Simulation summary

Task: estimate the r2SCAN+rVV10 result for NiScAlS4 in Cc.
Answer: energy of formation -1.34 eV per atom

Task: estimate the DFT-r2SCAN result for HfZr3W3 in P6mm, No. 183.
Answer: energy of formation 0.02 eV per atom